Computed values

compound, symmetry, case, functional, remark, result
InAsS₂, "R3̄m, #166", -, r2SCAN, -, DOS within ~0.2 eV of EF 0.192 states/eV per atom; avg. Fermi velocity vF 7.927 10⁵ m/s
NaBeAs, "P6₃/mmc, #194", +1% (101̄0) biaxial strain, PET-OMAD-S (machine-learned potential), -, "E(ε) − E(0) 1.216 meV per atom; average in-plane normal stress (+ tensile, − compressive) 1.034 GPa"
IrAgCu₂Al₄, "P3m1, #156", -, MACE-MPA-0 (machine-learned potential), -, bulk modulus B 123 GPa
B₆As₅Sb, "Cm, #8", +2% (001) biaxial strain, HSE12s, -, calculated minimum vertical band gap 1.591 eV
PdCuO₂, "R3̄m, #166", -, r2SCAN, -, average volume per atom 11 Å³/atom
NbSn₂S₃Se₃, "R3, #146", -, r2SCAN+rVV10, -, lattice constant a 6.510 Å; cell parameter along the c axis 17.99 Å; crystallographic density Dx 5.005 g cm⁻³; average nearest-neighbor distance 2.534 Å; minimum first-shell coordination distance d_min of Nb 2.370 Å; maximum distance from Nb to its first-shell neighbors 2.370 Å
Ga₂BP₂As, "I4̄m2, #119", -, PBEsol, -, θD^el 466.6 K; hole effective mass (harmonic mean over directions) 0.203 m_e
TaNb3Mo3Al, R3, +1.5% biaxial strain in the (11-20) plane, PBEsol, -, "DOS within ~0.2 eV of EF 0.616 states/eV per atom; E(ε) − E(0) 7.243 meV per atom; average in-plane normal stress (+ tensile, − compressive) 4.891 GPa"
In3Al4AsBi6, R3m, +0.8% uniaxial strain along [0001], PBEsol, -, "E(ε) − E(0) 0.421 meV per atom; uniaxial stress (+ tensile, − compressive) 0.524 GPa"
WNi₅PtCu₅, "Cm, #8", -, EAM (force field), doubtful: it relaxed to a cell whose proportions differ from the given one's by over 8%, average volume per atom 12 Å³/atom
Mn₂AlZn, "P4/mmm, #123", -, HSE06, doubtful; without LO-TO splitting, highest Γ-point phonon frequency 290 cm-1
Al₆AsN₅, "P31m, #157", -, PBEsol, -, VRH shear modulus G 93.14 GPa; aggregate Young's modulus Y (VRH) 235.4 GPa; stiffness matrix element C11 298.3 GPa; stiffness matrix element C12 114.6 GPa; stiffness matrix element C13 86.66 GPa
Pb7SSe4Te2, R-3m, -0.8% uniaxial strain along [11-20], PBEsol, doubtful: the gap is so narrow that the bands may be inverted, hole effective mass (harmonic mean over directions) 0.103 m_e
AlIn₃Se₄, "Cm, #8", "P1 ordering, 0% unlike pairs", PET-MAD-S 1.6+D3(BJ) (machine-learned potential), doubtful: a label or description may not fit the structure that was computed, relative energy E_rel (reference: Cm ordering) 5.445 meV per atom
AgGaSTe, "Ima2, #46", under an applied pressure of 4.5 GPa, HISS+SOC, -, calculated electronic band gap 1.5 eV
K₂BaPtO₄, "I4̄m2, #119", -, OFR2, "doubtful: a missing or small moment may come from starting with too little spin, or none", E_f -1.5 eV per atom